First-principles data

crystal & symmetry & system & method & remark & result \\
\hline
Ca2Al2O5 & Ima2 & P substituting for O (site 3 of 3), 1 in 20 & PBEsol & - & total spin magnetic moment of the cell 1 μB; max. atomic spin moment m$_s$ 0.354 μB \\
Cd2HgO3 & R-3m & (10-10) surface, 4.9 Å film & r2SCAN & - & vacuum work function 5.01 eV \\
Y$_2$LuScO$_6$ & P-6m2, no. 187 & (11-20) surface, 7.2-Å-thick slab & r2SCAN+D3(BJ)-ATM & - & VBM depth below vacuum 4.81 eV \\
NiAuSn4 & P21/c & (010) surface, 12.7 Å film & r2SCAN+rVV10 & - & density of states within about 0.2 eV of the Fermi energy 0.476 states/eV per atom \\
Pd$_4$Te & P-42$_1$c, no. 114 & - & PET-OMat-S (machine-learned potential) & - & volume per atom 17.5 A^3/atom \\
RbKCaH4 & I4mm & (100) surface, 6.6 Å film & HSE12s & - & calculated lowest direct bandgap 3.925 eV \\
Pt$_8$In$_2$P & P4/mmm, no. 123 & neutral interstitial indium (In$_{i}$), supercell of 33 atoms & mBEEF & - & density of states within about 0.4 eV of the Fermi energy 0.333 states/eV per atom \\
PbSn$_2$Se$_2$Te & P2$_1$, no. 4 & - & LDA & - & calculated maximum gap around the Fermi energy 0.803 eV; calculated occupied-unoccupied gap 0.803 eV \\
CrB-type YSi & Cmcm & Pt substituting for Y, 12.5% Pt & WC & - & density of states within about 0.4 eV of the Fermi energy 0.529 states/eV per atom \\
Cs$_2$BrClF$_2$ & I4mm, no. 107 & neutral missing chlorine atom (VCl), supercell of 30 atoms & r2SCAN & - & calculated maximum gap around the Fermi energy 1.797 eV; calculated occupied-unoccupied gap 1.465 eV \\
ordered InP$_{0.5}$Sb$_{0.5}$ & Ima2, no. 46 & - & HISS+SOC & doubtful: the gap is so narrow that the bands may be crossed or inverted & calculated lowest direct bandgap 0.141 eV \\
CaAg$_2$TeSe$_4$ & Imma, no. 74 & (110) surface, 8.5-Å-thick slab & PBEsol & - & density of states within about 0.2 eV of the Fermi energy 0.272 states/eV per atom \\
Fe$_3$B$_4$ & Immm, no. 71 & (010) surface, 4.4-Å-thick slab & HSE06 & doubtful: it includes the strain energy of another functional's geometry & E$_{surf}$ 2.61 J m-2 \\
Hf3ZrCo4Ni4In4 & P-43m & - & SevenNet-l3i5 (machine-learned potential) & - & Hill shear modulus 32.69 GPa; E$_{Hill}$ 91.32 GPa; frequency of the highest optical mode at Γ in the computed cell 176.5 cm⁻¹; formation energy referenced to the F-43m phases of HfCoNiIn and ZrCoNiIn -0.548 meV/atom; VRH Poisson's ratio 0.397; longitudinal acoustic velocity (polycrystalline average) 4.296 km/s \\
LiCl & F-43m & (110) surface, 11.5 Å film & PBEsol & - & EA 1.72 eV \\
Pt$_2$NiTe$_6$ & P-31m, no. 162 & - & AM05 & - & ΔH$_f$ -0.21 eV/atom \\
SnAg$_{2}$BeTe$_{3}$S & P1 & - & HSE06 & - & ΔH$_f$ -0.34 eV/atom \\
TiWCo$_4$ & P-6m2, no. 187 & vanadium-on-titanium substitution, 1 out of 6 & PBEsol & - & density of states within about 0.4 eV of the Fermi energy 1.466 states/eV per atom; spin polarization P close to the Fermi level -3.51 %; total spin magnetic moment of the cell 7.676 μB; max. atomic spin moment m$_s$ 0.501 μB \\
Ba$_3$Y$_2$MoO$_9$ & P-3m1, no. 164 & neutral missing oxygen atom (VO) (6-fold site), supercell of 30 atoms & PBEsol+DMFT & - & largest persistent d-electron local moment in the paramagnet 0.791 μB; largest instantaneous d-shell magnetic moment 1.625 μB \\
LaIr$_2$PdAl$_4$ & R-3m, no. 166 & (10-10) surface, 6.1-Å-thick slab & r2SCAN+SOC & doubtful: it includes the strain energy of another functional's geometry & E$_{surf}$ 1.64 J m-2 \\
Au$_2$SnBi & P-6m2, no. 187 & silicon-on-bismuth substitution (SiBi), 1 out of 8 & PET-OMat-S (machine-learned potential) & - & substitution energy 0.22 eV \\
Si5C3 & I-42m & neutral Si interstitial, 32-atom cell & r2SCAN & - & calculated occupied-unoccupied gap 0.000 eV \\
LaRuSn & C2/m, no. 12 & (001) surface, 19.9-Å-thick slab & PBEsol & - & E$_{surf}$ 0.90 J m-2 \\
Pt$_2$Ni$_{12}$Ge$_7$ & P-6, no. 174 & gallium-on-germanium substitution (GaGe) (site 1 of 3), 1 out of 14 & r2SCAN & - & unit cell dimension a 10.10 angstrom; c lattice constant 2.902 angstrom; mean dopant–neighbour distance over the 9 closest atoms 2.461 angstrom; relative change in volume per atom -0.184 % \\